DFT results

## trigonal Ge2InGaBi2Se2 [#156], 1:1 superlattice
MACE-MPA-0+D3(BJ) (machine-learned potential) results
energy of formation: -0.13 eV per atom

## rhombohedral intermetallic Eu2Ir3Pt [#166]
SevenNet-0 (machine-learned potential) results
energy of formation: -0.61 eV per atom

## Mg4ZnSiAl4 [Pmmm], 1 + 1 superlattice
WC results
remark: doubtful: it includes the strain energy of another functional's geometry
energy of formation: 0.03 eV per atom

## RhAuCd2In2 [P4/mmm], 2 + 2 superlattice
HSE06 results
energy of formation: -0.25 eV per atom